Calculated properties

* β-Si3N4(0001) surface with 6.0 NH2/nm² and 6.0 NH/nm², reaction N-H* + In(acac)3 → N-In(acac)2* + Hacac (first ligand exchange), 1.50 nm² supercell: RPBE//r²SCAN+rVV10 (remark: r2SCAN+rVV10 missed its lab check on barriers; a higher saddle may lie on the way; no saddle was found) activation energy from the adsorbed state 0.38 eV, effective activation barrier E_eff (maximum height of any state above any preceding state, desorption included) 2.23 eV
* (100) surface of β-ZrF4, ligand transfer F* + SiCl4 → Cl* + SiFCl3, which hands Cl to a top Zr atom (originally bonded to 6 F; already with 2 Cl in place of as many F), 1.54 nm² surface cell: HSE06-D3(BJ)//r²SCAN+rVV10 (remark: r2SCAN+rVV10 missed its lab check on barriers) activation energy from the adsorbed state 1.68 eV, transition-state energy vs. reactants at infinite separation 1.06 eV, reverse activation barrier relative to the adsorbed products 0.84 eV
* α-cristobalite SiO2(101) with 4.9 single silanols per nm², etch step (*O)SiF3 + HCl(g) + NH3(g) → *OH + NH3(g) + SiClF3(g) (HCl breaking the last Si-O back bond, with NH3 as the proton's relay; once the site has reacted with 2 HF), 1.63 nm² cell: rev-vdW-DF2//r²SCAN+rVV10 (remark: r2SCAN+rVV10 missed its lab check on barriers; a higher saddle may lie on the way; a proton is already shared or passed in the adsorbed state; the saddle covers only a later part of the step) activation energy from the adsorbed state 1.53 eV
* amorphous-phase LaAlO3, reaction Al-O + CH3OH → Al-OCH3 + H-O of one molecule with one Al-O bond, for the bond with the lowest-energy transition state found: rev-vdW-DF2 on r²SCAN+rVV10 geometries (remark: barely checked against measurements; a learned potential made the glass; probably about 0.2 eV too low, to judge by coupled cluster on molecules; the search is unsure in glasses with a metal; the molecule may have easier ways to react; the attacked bond doesn't fully break) transition-state energy above the molecule's lowest state beside the bond 0.42 eV
* (2×1)-reconstructed Si0.5Ge0.5(100) surface with each dimer atom terminated by one hydrogen atom, etch step (*Si)Ge(OH)3 + H2O(g) + H2O(g) → *SiH + Ge(OH)4(g) + H2O(g) (H2O breaking the last Ge-Si back bond, with a second H2O as the proton's relay; once the site has reacted with 2 H2O), initial d(Ge-O) = 1.78, 1.79, 1.80 Å and d(Ge-Si) = 2.40 Å at the reacting Ge, 2.40 Å bond broken, cell area 1.22 nm²: r²SCAN+rVV10 (remark: this method missed its lab check on barriers; one random arrangement of the alloy; the relay never takes the proton) activation energy from the adsorbed state 2.01 eV, relative TS energy (separated reactants = 0) 1.00 eV
* Ge(111), with one H on each top Ge atom, etch step (*Ge)GeI3 + I(g) → *Ge• + GeI4(g) (I• breaking the last Ge-Ge back bond), 1.25 nm² cell: HSE06-D3(BJ)//r²SCAN+rVV10 (remark: this method missed its lab check on barriers; a barrierless path may exist; its electronic state is in doubt; other bonds change too; semilocal DFT tends to lower or remove radicals' barriers) activation energy from the adsorbed state 1.02 eV, reverse activation barrier relative to the adsorbed products 0.55 eV, max_(i<j) (E_j − E_i) along the reaction path, including desorption 1.24 eV
* H/Si(110) surface, H-covered everywhere but the reaction site, reaction Ge2H6(g) → Ge2H5* + H* (dissociative adsorption) at two top atoms that face each other across a trough (bare Si and bare Si), 1.25 nm² surface cell: HSE06-D3(BJ)//r²SCAN+rVV10 (remark: r2SCAN+rVV10 missed its lab check on barriers; a barrierless path may exist) activation energy from the adsorbed state 0.08 eV, saddle-point energy relative to the separated reactants -0.45 eV, reverse reaction barrier 2.41 eV, energetic span δE, max(E_j − E_i) with state j after state i 0.08 eV
* bare Pt(111), reaction TiCl3* → TiCl2* + Cl* (further dissociation; following TiCl4 → TiCl3* + Cl*; the grafted Ti is bonded to three Pt of the surface), 1.07 nm² cell: RPBE//r²SCAN+rVV10 (remark: not checked against measurements; a higher saddle may lie on the way; its electronic state is in doubt; the saddle covers only part of the step; the saddle may be that of another motion) E_act 0.64 eV, reverse reaction barrier 0.11 eV
* pristine (001) facet of anatase TiO2, etch step *TiF3 + HF(g) → *TiF3-F + H (on 1 OH) (HF splitting its H-F bond; once the site has reacted with 3 HF), 1.28 nm² surface cell: rev-vdW-DF2//r²SCAN+rVV10 (remark: not checked against measurements; the surface is metastable, as it has a lower form) activation energy from the adsorbed state 0.19 eV, transition-state energy vs. reactants at infinite separation -0.38 eV, E_a,rev 0.27 eV
* otherwise H-covered diamond(001)-2×1, reaction SiH3* → SiH2* + H* (decomposition of an adsorbed fragment; the group's H moves to a surface C atom that is bonded to its site) at the two atoms of one dimer (C-SiH3 and bare C), 1.01 nm² surface cell: ωB97M-V//r²SCAN+rVV10 with a CCSD(T) cluster correction (remark: r2SCAN+rVV10 missed its lab check on barriers) E_act 1.08 eV, reverse reaction barrier 1.70 eV
* bare AlN(10-10), reaction GeH4(g) → GeH3* + H* (dissociative adsorption; GeH3 goes to the Al atom and H to the N atom) at two top atoms that face each other across a trough (bare Al and bare N), 1.23 nm² surface cell: rev-vdW-DF2//r²SCAN+rVV10 (remark: r2SCAN+rVV10 missed its lab check on barriers) activation energy from the adsorbed state 0.32 eV, saddle-point energy relative to the separated reactants -0.19 eV, reverse reaction barrier 1.65 eV
* amorphous AlOF model, ligand transfer F* + B(CH3)3 → CH3* + BF(CH3)2, which hands CH3 to a top Al atom (originally bonded to 4 F and 2 O), 1.39 nm² surface cell: RPBE//r²SCAN+rVV10 (remark: r2SCAN+rVV10 missed its lab check on barriers; one site of one small amorphous model; the starting site has a lower form) activation energy from the adsorbed state 1.63 eV, transition-state energy vs. reactants at infinite separation 2.18 eV, reverse activation barrier relative to the adsorbed products 0.17 eV
* 4H-SiC(0001), with one H on each top Si atom, reaction Si-H* + ZnEt2 → Si-ZnEt* + C2H6 (ligand exchange on a hydrogen-ended surface), 0.98 nm² supercell: r²SCAN+rVV10 (remark: not checked against measurements; on the hexagonally stacked one of this polytype's two terraces) activation energy from the adsorbed state 1.64 eV, relative energy of the TS (separated reactants = 0) 1.25 eV, activation barrier for the reverse reaction, starting from the adsorbed products 2.30 eV, effective activation barrier E_eff (maximum height of any state above any preceding state, desorption included) 1.64 eV
* hydroxyl-covered β-Ga2O3(010) surface bearing 5.8 terminal and 5.8 bridging OH groups nm⁻², reaction O-SnI3* + H2O → O-SnI2(OH)* + HI (co-reactant's ligand exchange; following O-H* + SnI4 → O-SnI3* + HI; the grafted Sn is bonded to one O and two OH of the surface), 1.37 nm² surface cell: ωB97M-V//r²SCAN+rVV10 (remark: r2SCAN+rVV10 missed its lab check on barriers; a higher saddle may lie on the way; the barrier may be largely the molecule's release from another site; the saddle covers only part of the step) activation energy from the adsorbed state 1.32 eV, saddle-point energy relative to the separated reactants 0.44 eV, ΔE‡_overall, largest rise from any state to a subsequent one, desorption step included 1.56 eV
* hydroxylated In2O3 (bixbyite) (111), 3.4 bridging OH/nm^2, reaction OH* + H2O2 → OOH* + H2O (surface group's replacement), 1.78 nm² surface cell: RPBE//r²SCAN+rVV10 (remark: not checked against measurements; a higher saddle may lie on the way; the barrier may be largely the molecule's release from another site; the saddle may be that of another motion) forward activation energy, maximum minimum-to-transition-state rise 0.46 eV, saddle-point energy relative to the separated reactants -0.22 eV, reverse activation barrier, largest minimum-to-saddle rise 0.13 eV, ΔE‡_overall, largest rise from any state to a subsequent one, desorption step included 0.58 eV
* otherwise H-passivated Ge(001)-2×1 surface, reaction SiH3CH3(g) → SiH3* + CH3* (dissociative adsorption; SiH3 goes to the Sn atom and CH3 to the Ge atom) at the two atoms of one dimer (bare Ge and bare Sn), 2.56 nm² surface cell: r²SCAN+rVV10 (remark: this method missed its lab check on barriers; the saddle covers only part of the step) activation energy from the adsorbed state 1.43 eV, saddle-point energy relative to the separated reactants 0.92 eV
* LaF3(0001), ligand transfer F* + BCl3 → Cl* + BFCl2, which hands Cl to a top La atom (originally bonded to 9 F; already with 1 Cl in place of as many F), 1.33 nm² cell: HSE06-D3(BJ)//r²SCAN+rVV10 (remark: r2SCAN+rVV10 missed its lab check on barriers; a lower path may exist; other bonds change too) activation energy from the adsorbed state 0.58 eV, transition-state energy vs. reactants at infinite separation -0.81 eV, reverse activation barrier relative to the adsorbed products 0.44 eV
* Ru(10-10) with its terrace covered by 1.1 Cl per nm², etch step *RuO3 + *Cl → RuO3Cl(g) (the Ru is an adatom, and takes Cl from the terrace), 0.92 nm² surface cell: RPBE//r²SCAN+rVV10 (remark: not checked against measurements; its electronic state is in doubt; r2SCAN+rVV10's magnetism here may be an artefact; the saddle may be that of another motion) E_act 0.49 eV, reverse activation barrier relative to the adsorbed products 0.23 eV
* amorphous Ta2O5, reaction Ta-O + CH3OH → Ta-OCH3 + H-O of one molecule with one Ta-O bond, at one 2.11 Å bond picked as typical, with the attacked Ta bonded to 6 O, and the leaving O to 3 Ta at angles of 104° and 127° to the bond: r²SCAN on r²SCAN+rVV10 geometries (remark: barely checked against measurements; a learned potential made the glass; other bonds change too; probably about 0.2 eV too low, to judge by coupled cluster on molecules; the search is unsure in glasses with a metal; the attacked bond doesn't fully break) transition-state energy above the molecule's lowest state beside the bond 0.74 eV
* amorphous-phase Al3O3N, reaction Al-N + NH3 → Al-NH2 + H-N of one molecule with one Al-N bond, for a representative 1.92 Å bond between the Al under attack (bound to 2 O, 2 N) and the leaving-group N (bound to 4 Al, at 100°, 101° and 113° to the bond): r²SCAN on r²SCAN+rVV10 geometries (remark: barely checked against measurements; a learned potential made the glass; other bonds change too; probably about 0.2 eV too low, to judge by coupled cluster on molecules; the search is unsure in glasses with a metal; includes the molecule's move from another atom, where it may react more easily) transition-state energy above the molecule's lowest state beside the bond 1.94 eV
* (01-12) InF3 surface, ligand transfer F* + Zn(CH3)2 → CH3* + ZnF(CH3), which hands CH3 to a top In atom (originally bonded to 6 F), 1.17 nm² surface cell: r²SCAN+rVV10 (remark: this method missed its lab check on barriers; a barrierless path may exist; a lower path may exist; the saddle may be that of another motion) activation energy from the adsorbed state 0.01 eV, transition-state energy vs. reactants at infinite separation -0.46 eV, reverse activation barrier relative to the adsorbed products 0.93 eV
* otherwise clean InAs(001)-β2(2×4) surface, reaction AsH3(g) + CH3* → AsH2* + CH4(g) (exchange with a surface group; the molecule's H atom bonds to the surface group's C atom, and the rest of the molecule stays on the surface) at a surface In atom at the trench's edge, As-H at a neighbouring site, 2.96 nm² periodic surface cell: rev-vdW-DF2//r²SCAN+rVV10 (remark: not checked against measurements) activation energy from the adsorbed state 1.00 eV, saddle-point energy relative to the separated reactants 0.57 eV, E_a,rev (from adsorbed products) 1.48 eV, ΔE‡_overall, largest rise from any state to a subsequent one, desorption step included 1.00 eV
* amorphous SiC:H with a hydrogen content of 42 at.% (simulation cell Si40C44H60), reaction Si-C + H2S → Si-SH + H-C of one molecule with one Si-C bond, for the bond with the lowest-energy transition state found: r²SCAN+rVV10 (remark: barely checked against measurements; the glass is a bond-switching model; probably about 0.2 eV too low, to judge by coupled cluster on molecules) transition-state energy above the molecule's lowest state beside the bond 1.05 eV
* sixfold-coordinated site on ScF3(100), ligand transfer F* + BCl3 → Cl* + BFCl2, which hands Cl to a top Sc atom (originally bonded to 6 F), 1.62 nm² surface cell: rev-vdW-DF2//r²SCAN+rVV10 (remark: r2SCAN+rVV10 missed its lab check on barriers) activation energy from the adsorbed state 0.27 eV, transition-state energy vs. reactants at infinite separation -0.66 eV, reverse activation barrier relative to the adsorbed products 0.82 eV, max_(i<j) (E_j − E_i) along the reaction path, including desorption 1.05 eV